Simulation summary

Within SevenNet-l3i5 (machine-learned potential), a substitutional P impurity at the Se site (site 4 of 4) in 4M-YSeF (substituted fraction x = 1/16) is found to have a ΔE_sub of 2.31 eV.
Within HSE12, a nanosheet of BiInSb₂Te₆ (remark: doubtful) is found to have a CBM depth below vacuum of 4.68 eV.
Within HSE06, a neutral Mg vacancy in KNaMg2Bi2 (P4mm) (24-atom cell) is found to have a calculated widest band gap in the vicinity of the Fermi level of 0.348 eV, a calculated HOMO-LUMO energy gap ΔEHL of 0.000 eV and a maximum spin magnetic moment on a single atom of 0.000 Bohr magnetons.
Within MS-PBEl, a substitutional Cd impurity at the Mg site in MgZnAl (P-62m, no. 189) (11.1% Cd doping) is found to have a density of electronic states g(E) within roughly 0.4 eV on either side of the Fermi level of 0.327 states/eV per atom.
Within HSE06, a neutral Mn interstitial in SrMnTeO₆ (P312, no. 149) (27-atom supercell, elemental reference states) (remark: doubtful: it includes the strain energy of another functional's geometry) is found to have a defect formation energy of -1.17 eV.
A (10-10) film of CrRh2 (about 12 Å thick, with Pd for the outermost Rh) was studied in PBEsol, where its magnetization M equals 0.24 μB per atom.
Within r2SCAN, NaBeSb (P63/mmc) is found to have a calculated widest band gap in the vicinity of the Fermi level of 1.205 eV and a calculated HOMO-LUMO energy gap ΔEHL of 1.205 eV.
A substitutional I impurity at the Te site (site 2 of 3) in ordered W₀.₂₅Mo₀.₇₅Se₁.₂₅Te₀.₇₅ (Pm, no. 6) (substituted fraction x = 1/6) was studied in optB88-vdW (remark: doubtful: it includes the strain energy of another functional's geometry), where its ΔE_sub equals 0.74 eV.
Within rev-vdW-DF2, an Au₄Cu(110) slab (I4/mmm, no. 139) (8.1 Å thin film) is found to have a calculated Eg of 0.00 eV.
a Nb₆VPd(100) slab (I4/mmm, no. 139) (4.6 Å thin film) was studied in r2SCAN, where its avg. NN distance rNN equals 2.597 angstrom, its geometric slab thickness excluding atomic radii equals 2.357 angstrom and its shortest interatomic distance equals 2.483 angstrom.
Within rev-vdW-DF2, a nanosheet of ScSCl (Pmmn, no. 59) (N = 2 layers) is found to have a CBM depth below vacuum of 4.89 eV.
The (10-11) surface of HfNi6Si6 (P6/mmm) (7.4 Å film) was studied in SevenNet-0 (machine-learned potential), where its E_surf equals 1.19 J/m2.
Within r2SCAN+rVV10, ordered InP₀.₂₅As₀.₂₅Sb₀.₅ (P3m1, no. 156) is found to have a calculated Eg of 0.00 eV.
a ScFeSi(100) slab (I4/mmm, no. 139) (3.8 Å thin film) was studied in HISS, where its magnetization M equals 0.56 μB per atom.
Within optB88-vdW, Ga₂AlAsSb₂ (Pm, no. 6) is found to have a calculated HOMO-LUMO energy gap ΔEHL of 0.033 eV.
Within PBEsol+DMFT, PdNiSb4 (P21/c) is found to have a largest persistent d-electron local moment in the paramagnet of 0.027 Bohr magnetons, a largest equal-time local magnetic moment of any d shell of 0.995 Bohr magnetons and a quasiparticle mass enhancement factor m*/mb of 1.046.